First-principles data

| Compound | Case | Method | Remark | Net s spin on the atom (in its PAW sphere) [electrons] | Net p spin on the atom (in its PAW sphere) [electrons] | Net d spin on the atom (in its PAW sphere) [electrons] |
|---|---|---|---|---|---|---|
| amorphous InGaZnO4 of low density (5.53 g/cm³) | In atom (neighbours O at 2.05, 2.18, 2.20 and 2.31 Å; nearest metal Zn at 3.04 Å; 1.93 Å from the defect) with the most spin in its sphere at an O vacancy with one H 2.4 Å away (charge 0; as H on metal; the missing O was bonded to 2 In and 1 Zn; the metals nearest to the vacant site are In at 1.9 Å, In at 2.3 Å, Zn at 2.4 Å, In at 3.2 Å and Zn at 3.3 Å) | LAK on r2SCAN geometries | a learned potential made the glass; this form is never the stable one in HSE06 | 0.159 | 0.106 | -0.001 |